LAK on r2SCAN geometries run on amorphous Ga-Zn oxide (Ga:Zn = 5:1), O atom (neighbours Ga at 1.83 Å (which has 4 O), Ga at 1.90 Å (3 O), Zn at 1.99 Å (4 O); 3.01 Å from the defect) at an O vacancy (charge 0; the missing O was bonded to 2 Ga and 1 Zn; nearest metals Ga at 1.6 Å, Ga at 1.8 Å, Zn at 2.5 Å, Ga at 3.0 Å and Ga at 3.3 Å) (remark: such values missed their lab check; a learned potential made the glass) finished: C_Q(¹⁷O) = 4.75 MHz, asymmetry parameter η of the electric field gradient tensor = 0.81